First-principles data

Ni4RhCoSi6 (I4/mmm); DFT-PBEsol (remark: doubtful: the cell and its end members may not have kept one structure); mixing energy relative to CoNi2Si3 and RhNi2Si3 in the P4/mmm structure: 17.21 meV atom⁻¹